First-principles data

## α-quartz SiO2 (P3221), C on Si's site next to interstitial Cu, charge +1, C2 symmetry, local vibrational mode: the 3rd highest of 4, in a phonon gap
PBEsol at r2SCAN's lattice results
remark: its lab check passed, but had no case like this; the structure may be metastable in r2SCAN
vibrational frequency in the harmonic approximation: 916 cm⁻¹

## amorphous Si2N2O surface terminated with 1.7 NH2, 3.4 OH and 3.4 NH groups per nm², band of the bend of OH bonded to Si (the highest in wavenumber of 3 such; 2 modes per cell), 1.2 nm² cell
r2SCAN+rVV10 results
remark: such values missed their lab check in r2SCAN+rVV10; one small patch, and a learned potential made the glass
intensity-weighted harmonic frequency ΣI_iω_i/ΣI_i: 1012 cm⁻¹